First-principles data

[vdW-DF3-opt1] RhCrTe (Cmcm), under an applied pressure of 4 GPa: volume = 18.4 Å³ per atom
[PBEsol+D3] TeSbCl (P3m1) (remark: doubtful: it relaxed to a cell whose proportions differ from the given one's by over 8%): volume = 28.9 Å³ per atom
[DFT-PBEsol] NiCo₄Ti (F4̄3m): theoretical band gap = 0.00 eV
[DFT (LDA)] HgI (I4/mmm) (remark: doubtful): hole mass (harmonic mean over directions) = 0.505 m_e
[DFT (r2SCAN)] Pb₃GaPd₂ (Fmm2): lowest optical phonon at the zone centre (negative if imaginary) = 33.80 cm⁻¹
[OFR2] Ni₃Zr₂ (Cmce): volume = 15.0 Å³ per atom
[DFT-PBEsol] Sn₂Pd₂Nd (I4/mmm): energy of formation = -0.71 eV per atom
[DFT-PBEsol] Al₂CdB₆ (P6/mmm) (remark: without LO-TO splitting): top optical phonon = 919 cm⁻¹
[HSE12s] In₂Hf₂C (R3̄m), under biaxial strain of +1.5% in the (0001) plane: density of states within about 0.2 eV of the Fermi level = 0.296 states/eV per atom
[DFT-PBEsol] ZnIr₄Co (P4/mmm): density of states within about 0.2 eV of the Fermi level = 0.976 states/eV per atom, spin polarisation near the Fermi level = 1.16 %, largest spin moment on one atom = 1.236 μB, orbital moment of the most magnetic element = 0.082 μB, shear modulus (Hill average) = 147.8 GPa, Young's modulus (Hill average) = 378.1 GPa
[hybrid DFT (HSE06)] AlMn₄C₂As (P6̄m2), FM (remark: doubtful): energy of formation = 0.20 eV per atom
[MACE-MPA-0 (machine-learned potential)] Fe2Co7 (P-31m): volume = 11.2 Å³ per atom
[DFT-PBEsol] Nb6FeRu (Pm-3): volume = 16.2 Å³ per atom
[hybrid DFT (HSE06)] GaPt₂Mg₄Ge (P6̄m2): theoretical band gap = 0.00 eV
[DFT-PBEsol] Ni2CuSn4 (R-3m): density of states within about 0.2 eV of the Fermi level = 0.350 states/eV per atom, shear modulus (Hill average) = 46.69 GPa, Young's modulus (Hill average) = 121.6 GPa, elastic constant C11 = 155.9 GPa, elastic constant C12 = 78.11 GPa, elastic constant C13 = 70.82 GPa
[DFT (r2SCAN)] MgGeSbAs (Ama2), C2 order with 58% unlike pairs: energy of formation = -0.17 eV per atom